Calculated properties

Al<sub>2</sub>Mg (Fd-3m, cubic), -0.75% (001) biaxial strain by DFT (LDA) -> average DOS within approximately ±0.2 eV of the Fermi level 0.348 states/eV per atom
Ag2Cu2PF (P4mm), at 20 GPa by DFT (LDA) -> average DOS within approximately ±0.2 eV of the Fermi level 0.253 states/eV per atom
Na (Fm-3m) by DFT (r2SCAN) -> average DOS within approximately ±0.2 eV of the Fermi level 0.444 states/eV per atom, mean magnitude of the group velocity on the Fermi surface 11.07 10⁵ m/s, orientationally averaged unscreened plasma frequency 6.144 eV, ρ<sub>0λ</sub> averaged over transport directions 14.14 10⁻¹⁶ Ω m², E − E<sub>bcc</sub> 1.76 meV/atom [measured: Na (bcc, Im-3m): plasma energy 5.71 eV (optical)]
Ga<sub>2</sub>AsSb (R3m, rhombohedral), +3% uniaxial strain parallel to [0001] by DFT-PBEsol -> average DOS within approximately ±0.2 eV of the Fermi level 0.043 states/eV per atom, strain energy 7.579 meV/atom, σ (uniaxial, tension positive) 3.125 GPa
MoSbS<sub>3</sub> (P3m1, trigonal) by DFT (LDA) -> average DOS within approximately ±0.2 eV of the Fermi level 0.523 states/eV per atom
BiSnCuAu (P3m1, trigonal) by WC -> average DOS within approximately ±0.2 eV of the Fermi level 0.452 states/eV per atom, mean magnitude of the group velocity on the Fermi surface 7.729 10⁵ m/s
VHf<sub>2</sub> (P-3m1, trigonal), cell parameters taken from Hf<sub>2</sub>Ta by DFT-PBEsol -> average DOS within approximately ±0.2 eV of the Fermi level 1.300 states/eV per atom
Co<sub>7</sub>Pd (Fmmm, orthorhombic) by DFT-PBEsol -> average DOS within approximately ±0.2 eV of the Fermi level 1.099 states/eV per atom, spin polarization near E<sub>F</sub> -73.20 %, maximum atom-resolved spin moment 1.731 μB
CuNi<sub>2</sub>W (Fm-3m, cubic) by DFT-PBE -> average DOS within approximately ±0.2 eV of the Fermi level 0.901 states/eV per atom, mean magnitude of the group velocity on the Fermi surface 2.409 10⁵ m/s
NiMnPtFe (Pmmm, orthorhombic) by DFT (r2SCAN) -> average DOS within approximately ±0.2 eV of the Fermi level 0.507 states/eV per atom, mean magnitude of the group velocity on the Fermi surface 4.846 10⁵ m/s, spin polarization near E<sub>F</sub> -39.69 %, maximum atom-resolved spin moment 3.834 μB
NbZr<sub>2</sub>Hf<sub>2</sub>N<sub>5</sub> (R3m, rhombohedral) by DFT-PBE -> average DOS within approximately ±0.2 eV of the Fermi level 0.319 states/eV per atom
Al<sub>2</sub>PtCo (P4/mmm, tetragonal) by RPBE -> average DOS within approximately ±0.2 eV of the Fermi level 0.311 states/eV per atom, mean magnitude of the group velocity on the Fermi surface 6.491 10⁵ m/s, spin polarization near E<sub>F</sub> 23.82 %, maximum atom-resolved spin moment 0.775 μB
Sb<sub>2</sub>NAs (P-4m2, tetragonal) by PW91 -> average DOS within approximately ±0.2 eV of the Fermi level 0.262 states/eV per atom, mean magnitude of the group velocity on the Fermi surface 4.481 10⁵ m/s
titanium(III) oxychloride (TiOCl) (Pmmn, orthorhombic), -1.5% (001) biaxial strain by DFT (LDA) -> average DOS within approximately ±0.2 eV of the Fermi level 0.441 states/eV per atom, average in-plane normal stress (+ tensile, − compressive) -3.434 GPa
Al (Fm-3m) by DFT-PBE -> average DOS within approximately ±0.2 eV of the Fermi level 0.412 states/eV per atom, mean magnitude of the group velocity on the Fermi surface 14.34 10⁵ m/s, Voigt–Reuss–Hill shear modulus 27.85 GPa, isotropic Young's modulus in the Voigt–Reuss–Hill (VRH) scheme 74.71 GPa, elastic stiffness c11 110.6 GPa, elastic stiffness c12 62.54 GPa [measured: shear modulus 27 GPa (99.5% pure), Young's modulus 70.3 GPa (293 K), C11 106.8 GPa (fcc, single crystal), C12 63 GPa (fcc)]
Ga<sub>2</sub>Se<sub>2</sub>Te (R-3m, rhombohedral) by PBE+D3 -> average DOS within approximately ±0.2 eV of the Fermi level 0.292 states/eV per atom